Simulation summary

V2NbFe (space group Fm-3m) by revTPSS => density of states within about 0.2 eV of the Fermi level 0.684 states/eV per atom, mean Fermi velocity 3.977 10⁵ m/s
LiTiZnGa (space group Pmmm), on the lattice of MgTiZnGa by PBEsol => density of states within about 0.2 eV of the Fermi level 0.626 states/eV per atom, mean Fermi velocity 3.516 10⁵ m/s, Drude plasma energy (mean over directions) 3.954 eV, resistivity times mean free path, ρλ (mean over directions) 13.50 10⁻¹⁶ Ω m²